- Y-Pt-Au compound Y5PtAu4 (P4/mmm), (101) slab, film thickness 3.5 Å: GGA-PBEsol work function φ 3.58 eV
- 4H(a)-TaSe2, point defect La_Ta (site 2 of 3), site fraction 1/16: mBEEF (remark: doubtful: the cells may differ in a second way, such as a distortion that only some of them made, so their differences needn't come from the stated change) electronic DOS in a window of about ±0.4 eV centered on the Fermi energy 0.545 states/eV per atom